formula	system	functional	remark	formation energy of the added H (relative to H2 at 0 K, uncorrected) [eV]
ferroelectric Pca2_1 Hf₀.₅Zr₀.₅O₂(001) film sandwiched between Ti-terminated TiN(111) electrodes under short-circuit conditions	8 cation planes thick, ordered alloy, rock-salt TiN strained to fit the film, abrupt single-domain model, polarization counted from cubic fluorite, polarized from bottom to top, with one added H atom between cation planes 1 and 2 from the bottom, one per 79 Å², neutral cell	PBEsol with a finer k-mesh on r²SCAN+rVV10 geometries	not checked against measurements; the defect may be spread over several sites; the film became distorted at an interface	0.10
a shorted capacitor of wurtzite Al0.67Sc0.33N (0001) between Pt(111) electrodes	8 cation planes thick, ordered alloy with zigzag chains of the rarer cation, fcc Pt strained to fit the film, abrupt single-domain model, polarized from bottom to top, with one added H atom in the top electrode, one per 55 Å², neutral cell	PBEsol on r²SCAN+rVV10 geometries	not checked against measurements	-0.02